DFT results

In2GaAlSe6 (C2/c), (010) surface, 8.2 Å film by r²SCAN -> surface energy 0.2 J/m²
Ga2Ni8Sb (C2/m, monoclinic), (001) slab, 16.4 Å film by PET-OMat-S (machine-learned potential) -> surface energy 1.9 J/m²
Ni5Pt2Co2 (C2/m, monoclinic), (100) slab, 10.2 Å film by PET-OMat-S (machine-learned potential) -> surface energy 2.4 J/m²
MgNbPt2 (P4/mmm), (110) surface, 4.0 Å film by r2SCAN+SOC (remark: doubtful: it includes the strain energy of another functional's geometry) -> surface energy 2.0 J/m²
Sr2AsI (R-3m, rhombohedral), (11-20) slab, 13.7 Å film by HSE06 -> surface energy 0.6 J/m²
HfCuGe2 (P4/nmm), (100) surface, 3.8 Å film by vdW-DF-cx (remark: doubtful: it includes the strain energy of another functional's geometry) -> surface energy 1.7 J/m²
delafossite copper aluminum dioxide (R-3m, rhombohedral), (11-20) slab, 5.7 Å film by r²SCAN -> surface energy 1.5 J/m²
HgCd2Te3 (Pmn21, orthorhombic), (010) slab, 13.8 Å film by HSE06 -> surface energy 0.1 J/m²
GeSiN2O (Cc, monoclinic), (010) slab, 5.6 Å film by MACE-MPA-0 (machine-learned potential) -> surface energy 1.7 J/m²
molybdenum hemicarbide (R-3m, rhombohedral), (11-20) slab, 5.9 Å film by PBEsol -> surface energy 3.5 J/m²
In2PdZr (Cmcm, orthorhombic), (001) slab, 3.5 Å film by HISS (remark: doubtful: it includes the strain energy of another functional's geometry) -> surface energy 1.7 J/m²
Sr3Pt4Ge2 (C2/m), (110) surface, 7.9 Å film by PBEsol -> surface energy 1.0 J/m²